DFT results

tetragonal BrI5K2Si (I4mm, #107)
functional: PBEsol
formation energy: -1.02 eV atom⁻¹

trigonal HfO8Si2Sn (P3, #143), pressure: 4 GPa
functional: optB88-vdW
hole effective mass (harmonic mean over directions): 2.598 mₑ

BrLiO4, 2D sheet
functional: LDA
EA: 5.31 eV

orthorhombic CSiSnZr (Pmm2, #25)
functional: PBE
formation energy: 0.32 eV atom⁻¹